{"compound": "CH₂NCH* → CH₂NC* + H* step on the Si-terminated IrSi(011) slab (axes b < a < c)", "method": "RPBE//rev-vdW-DF2", "activation barrier relative to the adsorbed reactant [eV]": 0.77}
{"compound": "α-cristobalite SiO₂(101) slab with a single-silanol surface coverage of 4.9 per nm²", "system": "ordered monolayer of the silanetriol C4H12O3Si (O-H* + R-Si(OH)3 → O-Si(OH)2R* + H2O, R = butyl)", "method": "BEEF-vdW on rev-vdW-DF2 geometries", "remark": "this kind of calculation missed its lab check; the silanes aren't cross-linked", "optimal packing density in terms of energy per molecule, comparing 2.45 and 4.9 [molecules/nm²]": 2.45}
{"compound": "Ni(EtCp)2 adsorbed on Ni-terminated δ-Ni2Si(100) (axes b < a < c) precovered with 22.9 Ni per nm²", "system": "1.57 nm² cell", "method": "RPBE//rev-vdW-DF2", "remark": "the same calculation in rev-vdW-DF2 missed its lab check on clean surfaces", "adsorption energy (negative values indicate binding) [eV]": -0.43, "shift in adsorption energy vs. the clean surface (positive if weaker) [eV]": -0.09}
{"compound": "sphalerite-type GaN with Mg and Zr occupying 25% and 25% of the cation sublattice, respectively", "system": "fully relaxed, single Ga₂₄Mg₁₂Zr₁₂N₄₈ SQS", "method": "r²SCAN", "remark": "not checked against measurements", "a-axis lattice parameter [angstrom]": 4.676}
{"compound": "amorphous TiO₂ surface bearing 4.1 OH groups per nm²", "system": "reaction TiCl4 → TiCl3* + Cl*, supercell area of 1.46 nm²", "method": "optB88-vdW//r²SCAN+rVV10", "remark": "r2SCAN+rVV10 missed its lab check on barriers; one patch of a glass that a learned potential made", "E_TS − E(separated reactants) [eV]": -0.89}
{"compound": "single N atom on freestanding pristine 1L h-BN", "method": "r²SCAN+rVV10", "remark": "bonds of the sheet break open; the atom probably desorbs more easily than it passes; changing places with one of the sheet's atoms may be far easier; changing places with one of the sheet's atoms is probably far easier", "zero-point correction to the barrier to pass through the sheet from where it lands [eV]": 0.01}
{"compound": "pristine Mo(110)", "system": "reaction C6H9* + H2O → hexyne + OH* at a full inhibitor layer of 3-hexyne (bound by hexyne → C6H9* + ½ H2; 3.3 per nm²), supercell area of 1.54 nm²", "method": "optB88-vdW//r²SCAN+rVV10", "remark": "r2SCAN+rVV10 missed its lab check on layers' densities and losses", "reaction barrier from the adsorbed state [eV]": 0.44, "E_TS − E(separated reactants) [eV]": 0.03, "reaction energy from the separated reactants to the adsorbed products [eV]": -1.05, "reaction energy from the separated reactants to the separated products [eV]": 0.85, "desorption energy E_des of the gas-phase product [eV]": 1.90}
{"compound": "aqueous [In(SO3)(H2O)5]⁺", "system": "pentagonal bipyramidal, singlet, ligand bound by 2 O; ligand, in any protonation state: sulfite", "method": "ωB97M-V/SMD//B3LYP-D4 with no outer waters", "E_HOMO [eV]": -9.420, "orbital energy of the possibly diffuse LUMO [eV]": 0.096, "continuum solvation free energy ΔG_solv [kJ/mol]": -504.5, "dipole moment about the center of mass [D]": 23.28}